Simulation summary

According to r²SCAN, AuK$_{3}$O$_{2}$ (space group P4$_{2}$/mnm, no. 136) has a conduction-band effective mass parallel to the ab plane of 1.9 mₑ and an electron effective mass m$_{e}$* along the c direction of 3.4 mₑ.

According to HSE06, BaLaNiRuO6 (space group I-4) has a largest unsigned sphere-projected magnetic moment among nickel sites of 1.71 μ_B, a largest unsigned sphere-projected magnetic moment among ruthenium sites of 1.63 μ_B and a largest unsigned sphere-projected magnetic moment among oxygen sites of 0.17 μ_B.

At the r²SCAN+rVV10 level, C$_{13}$H$_{11}$Cl$_{2}$N (space group P$\bar{1}$, no. 2) shows a cell volume per atom of 9.9 Å^3/atom.

At the r²SCAN level, Pt$_{2}$Co (space group P$\bar{3}$m1, no. 164) shows an unscreened intraband plasma energy of 6.68 eV, a lowest of the three principal unscreened plasma energies of 2.58 eV, a quasi-static Q$_{LSPR}$ (−ε$_{1}$/ε$_{2}$) at 633 nm of 0.48, a total solar absorptance of an opaque surface of 27 %, a T$_{lum}$ (film thickness 10 nm) of 17 % and a spectral extent of optical hyperbolicity of 0.00 eV.

According to r²SCAN, ordered W$_{0.25}$Mo$_{0.75}$ (space group Cmmm, no. 65) has an E$_{form}$ of 0.00 eV per atom.

According to r²SCAN+rVV10, GaRh$_{2}$Ba$_{2}$ (space group R$\bar{3}$m, no. 166) has a DOS at the Fermi level of 0.33 per eV per atom.

At the r²SCAN level, AlGa$_{2}$Pd$_{5}$ (space group Pbam, no. 55) shows an average Bader charge of Pd of -0.64 e, an average Bader charge of Ga of 0.63 e and an average Bader charge of Al of 1.96 e.

According to HSE06, PdCoLiF$_{6}$ (space group P4$_{2}$nm, no. 102) has a computed electronic band gap of 1.63 eV.

At the r²SCAN level, Pt$_{2}$Ni$_{5}$Mo$_{2}$ (space group C2/m, no. 12) shows a spectral extent of optical hyperbolicity of 0.00 eV and a ⟨ε$_{2}$^inter⟩ (800–2500 nm) of 68.

According to r²SCAN, KNaCuCl3 (space group Cmcm) has an energy above the hull (EAH) of 17 meV per atom, an E$_{coh}$ per atom of 3.25 eV per atom and a theoretical density of 2.73 g/cm3.

At the r²SCAN+rVV10 shifted to the HSE06 gap level, Sn$_{2}$NpNaCl$_{8}$ (space group P$\bar{1}$, no. 2) shows a refractive index n (λ → ∞) of 1.88, a high-frequency relative permittivity of 3.55, a refractive index n (λ = 589 nm) of 1.93, a birefringence in the long-wavelength limit of 0.073, a birefringence (λ = 589 nm) of 0.088 and an Abbe number V$_{d}$ of 24.

According to r²SCAN, Pd8AgSn2 (space group Immm) has a palladium 4d occupation number per atom of 9.4, a centre of gravity of the occupied Pd 4d states with respect to the Fermi energy of -2.58 eV, a silver 4d occupation number per atom of 9.8, a centre of gravity of the occupied Ag 4d states with respect to the Fermi energy of -4.30 eV, a tin 5s occupation number per atom of 1.3 and a centre of gravity of the occupied Sn 5s states with respect to the Fermi energy of -8.18 eV.

At the r²SCAN level, Au$_{3}$AgHf$_{2}$ (space group P4mm, no. 99) shows a plasma frequency of 2.67 eV, a Fermi velocity v$_{F}$ (rms) of 4.34 ×10⁵ m/s, a bulk resistivity × electron mean free path of 32.3 ×10⁻¹⁶ Ω m², a lowest free-carrier plasma energy of 1.86 eV, a largest principal value of ω$_{p}$ of 2.99 eV and a resistivity–mean free path product along the best axis of 26.4 ×10⁻¹⁶ Ω m².

At the r²SCAN+rVV10 shifted to the HSE06 gap level, Te$_{2}$SO$_{7}$ (space group Pmn2$_{1}$, no. 31) shows a refractive index n (λ → ∞) of 2.02, a high-frequency relative permittivity of 4.07, a refractive index n (λ = 589 nm) of 2.07, a birefringence in the long-wavelength limit of 0.024, a birefringence (λ = 589 nm) of 0.027 and an Abbe number V$_{d}$ of 26.

According to HSE06, Ag$_{3}$LaP$_{2}$S$_{8}$ (space group C2/c, no. 15) has a computed minimum direct band gap of 3.11 eV and a computed band gap including spin-orbit coupling of 3.04 eV.

At the r²SCAN level, Al$_{16}$Ir$_{7}$Sc$_{6}$ (space group Fm$\bar{3}$m, no. 225) shows a shortest Ir–Al distance of 2.51 Å and a shortest Sc–Al distance of 2.95 Å.

At the r²SCAN+rVV10 level, K2YbCuCl6 (space group Fm-3m) shows an E$_{form}$ of -2.04 eV per atom.

At the r²SCAN level, Sn$_{3}$AlZn$_{4}$Ba$_{2}$ (space group P$\bar{4}$m2, no. 115) shows an E$_{form}$ of -0.43 eV per atom.

At the r²SCAN+rVV10 level, SrSbS$_{2}$F (space group P$\bar{1}$, no. 2) shows an elastic constant C$_{44}$ of 13.0 GPa, an elastic constant C$_{55}$ of 16.6 GPa, an elastic constant C$_{66}$ of 20.2 GPa, an elastic constant C$_{14}$ of -0.4 GPa, an elastic constant C$_{15}$ of 1.4 GPa and an elastic constant C$_{16}$ of 0.0 GPa.

At the r²SCAN level, ZnIrNi$_{2}$ (space group Cmmm, no. 65) shows an interband part of Im ε(ω) at a photon energy of 3 eV of 13 and an interband part of Im ε(ω) at a photon energy of 5 eV of 7.4.

At the r²SCAN level, AlZnMg$_{14}$O$_{16}$ (space group Pmmm, no. 47) shows a DOS at the Fermi level of 0.019 per eV per atom.

According to r²SCAN, Tl$_{3}$PaPo$_{4}$ (space group Cmmm, no. 65) has a bandgap (r2SCAN, SOC not included) of 0.12 eV.

At the r²SCAN level, Mn$_{3}$Ti$_{3}$Ge$_{2}$Si (space group P$\bar{6}$2m, no. 189) shows an E$_{form}$ of -0.63 eV per atom.

According to r²SCAN, β-MgPd3 (space group Pm-3m) has an intensity reflection coefficient at 450 nm of 60 %, an intensity reflection coefficient at 550 nm of 59 %, an intensity reflection coefficient at 633 nm of 57 % and an intensity reflection coefficient at 650 nm of 58 %.